Calculated properties

Zr$_5$AlSb$_3$ (space group P6$_3$/mcm, hexagonal), Hg on the Al site (Hg$_{\mathrm{Al}}$), 1 of 4 replaced / DFT (PBEsol) / electronic DOS in a window of about ±0.4 eV centered on the Fermi energy: 0.499 states/eV per atom
TaIr (space group Pmma) / HSE12 / electronic DOS in a window of about ±0.4 eV centered on the Fermi energy: 0.572 states/eV per atom
Zr$_3$Fe$_2$Ir (space group P4/mmm, tetragonal), Cu on the Ir site (Cu$_{\mathrm{Ir}}$), 1 of 4 replaced / hybrid DFT (HSE06) (remark: doubtful: the cell isn't fully relaxed) / electronic DOS in a window of about ±0.4 eV centered on the Fermi energy: 0.530 states/eV per atom / spin polarisation of the electronic states near the Fermi level: -6.98 % / net μ$_{spin}$ per cell: 11.03 μ_B / maximum site-projected spin moment: 2.812 μ_B
Ca$_4$MgIn$_3$ (space group R$\bar{3}$m, rhombohedral), Sn on the In site (Sn$_{\mathrm{In}}$) (14-fold site), 1 of 12 replaced / DFT (PBEsol) / electronic DOS in a window of about ±0.4 eV centered on the Fermi energy: 0.475 states/eV per atom
Ca$_4$MgGa$_3$ (space group P4/mmm, tetragonal), Al on the Ga site (Al$_{\mathrm{Ga}}$) (site 1 of 3), 1 of 12 replaced / DFT-LDA / electronic DOS in a window of about ±0.4 eV centered on the Fermi energy: 0.504 states/eV per atom
Sr$_3$Ag$_2$Ga$_7$ (space group C2/m, monoclinic), neutral Ag monovacancy (V$_{\mathrm{Ag}}$), supercell size: 36 atoms / hybrid DFT (HSE06) / electronic DOS in a window of about ±0.4 eV centered on the Fermi energy: 0.338 states/eV per atom
GeSiC (space group P1, triclinic), neutral Ge monovacancy (V$_{\mathrm{Ge}}$) (site 1 of 4), supercell size: 48 atoms / DFT (r2SCAN) / electronic DOS in a window of about ±0.4 eV centered on the Fermi energy: 0.117 states/eV per atom
Ruddlesden–Popper Sr$_3$V$_2$O$_7$ / r2SCAN+D3(BJ) / electronic DOS in a window of about ±0.4 eV centered on the Fermi energy: 0.323 states/eV per atom